Task: estimate the r2SCAN+U result for Cu$_{4}$Mg$_{3}$MoO$_{8}$ (No. 166).
Answer: shear modulus G 48 GPa and Young's modulus 128 GPa

Task: estimate the r2SCAN+rVV10 result for MgB2N2 (R-3m).
Answer: shear modulus G 241 GPa and Young's modulus 553 GPa

Q: What does r2SCAN+rVV10 give for Zn$_{3}$CoTe$_{4}$ (No. 215)?
A: The shear modulus G is 24 GPa and the Young's modulus is 62 GPa.

Task: estimate the r2SCAN+U result for Ba$_{2}$SmMoO$_{6}$ (No. 12).
Answer: shear modulus G 42 GPa and Young's modulus 115 GPa

Task: estimate the r2SCAN+rVV10 result for Ag$_{2}$Pb$_{2}$Te$_{2}$S (No. 166).
Answer: shear modulus G 21 GPa and Young's modulus 56 GPa

Q: What does r²SCAN give for Cu$_{2}$ZnSiTe$_{2}$S$_{2}$ (No. 5)?
A: The shear modulus G is 32 GPa and the Young's modulus is 83 GPa.

Task: estimate the r²SCAN result for SrCa3Al3Si5 (P3m1).
Answer: shear modulus G 40 GPa and Young's modulus 97 GPa

Q: What does r²SCAN give for Mn$_{6}$Co$_{5}$Ge (No. 65)?
A: The shear modulus G is 100 GPa and the Young's modulus is 227 GPa.

Q: What does r²SCAN give for ZrRhSb (No. 216)?
A: The shear modulus G is 69 GPa and the Young's modulus is 180 GPa.

Q: What does r2SCAN+U give for Na3Ni2SbO6 (C2/m)?
A: The shear modulus G is 75 GPa and the Young's modulus is 187 GPa.

Task: estimate the r²SCAN result for SrHg$_{3}$Ti$_{4}$O$_{12}$ (No. 146).
Answer: shear modulus G 67 GPa and Young's modulus 176 GPa

Q: What does r²SCAN give for TiFeIrGa (No. 216)?
A: The shear modulus G is 120 GPa and the Young's modulus is 301 GPa.

Task: estimate the r²SCAN result for Ca2BN2Cl (R-3m).
Answer: shear modulus G 24 GPa and Young's modulus 65 GPa

Q: What does r²SCAN give for Ti2Cu3 (I4/mmm)?
A: The shear modulus G is 56 GPa and the Young's modulus is 149 GPa.

Q: What does r2SCAN+U give for IrV$_{3}$O$_{9}$ (No. 15)?
A: The shear modulus G is 27 GPa and the Young's modulus is 69 GPa.

Task: estimate the r²SCAN result for DyMg$_{3}$Ni$_{8}$ (No. 160).
Answer: shear modulus G 63 GPa and Young's modulus 164 GPa